Simulation summary

loss of one H atom from adsorbed CH$_{3}$CH$_{2}$OH to the Ir(111) surface, leaving CH$_{3}$CH$_{2}$O* and H*, at a chlorine precoverage of 7.8 atoms per nm², supercell area of 1.03 nm² by RPBE//rev-vdW-DF2 (remark: not checked against measurements; the layer rearranges into a higher form than its reference, and a lower one may exist; the search may have missed a lower arrangement of the layer) => reaction energy (each species adsorbed separately) 1.04 eV
elementary step CH$_{3}$OH* → CH$_{2}$OH* + H* on EtCp-covered Rh(111) (1.9 EtCp nm⁻²), supercell area of 1.57 nm² by r²SCAN+rVV10//rev-vdW-DF2 (remark: not checked against measurements; the slab's lower magnetic state isn't used) => reaction energy (each species adsorbed separately) -0.18 eV